Computed values

Formula; Symmetry; Functional; Result
Rb2WCl2F4; C2/m; r²SCAN+U; "electron density-of-states effective mass 14 mₑ; CB effective density of states at room temperature 1.3e+21 per cm³; energy distance to the next-lowest conduction band with the same spin orientation 0.97 eV; hole effective mass mp* 24 mₑ; hole density-of-states effective mass 11 mₑ; VB effective density of states at room temperature 9.4e+20 per cm³"
VMoSe4; P-6m2; r²SCAN+rVV10 shifted to the HSE06 gap; "ordinary refractive index at 589 nm 4.27; refractive index along the c axis at 589 nm 3.47"
ZnCr4Se8; F-43m; DFT-r2SCAN; "Zn 3d PDOS per atom integrated over occupied states 10; normalized first moment of the occupied Zn 3d projected density of states about EF -7.03 eV; Cr 3d PDOS per atom integrated over occupied states 4.8; normalized first moment of the occupied Cr 3d projected density of states about EF -2.19 eV; Se 4p PDOS per atom integrated over occupied states 4.6; normalized first moment of the occupied Se 4p projected density of states about EF -2.83 eV"
Na8SnSb4; Fd-3m; r²SCAN+rVV10; "Sn 5s PDOS per atom integrated over occupied states 1.4; occupied Sn 5s band centre relative to the VBM -7.69 eV; Sn 5p PDOS per atom integrated over occupied states 2.6; Sb 5s PDOS per atom integrated over occupied states 1.7; occupied Sb 5s band centre relative to the VBM -8.11 eV; Sb 5p PDOS per atom integrated over occupied states 4.4"
Y2Pd3Ga5; Cmc21; DFT-r2SCAN; mean atomic volume 17.9 A^3/atom
La2ScPt4Ge3; P-4m2; DFT-r2SCAN; "reflectivity for light of wavelength 450 nm 45 %; reflectivity for light of wavelength 550 nm 40 %; reflectivity for light of wavelength 633 nm 42 %; reflectivity for light of wavelength 650 nm 41 %"
Zn2MnTe3; P3m1; r²SCAN+rVV10; "log-log slope of magnetic moment versus volume 0.17; inverse volume compressibility 48.5 GPa"
MgPtTeO6; P42nm; DFT-r2SCAN; "energy above the ground-state hull 0.0 meV/atom; E_coh per atom 4.37 eV/atom; density 7.52 g/cm³; formation enthalpy with spin-orbit coupling -1.405 eV/atom"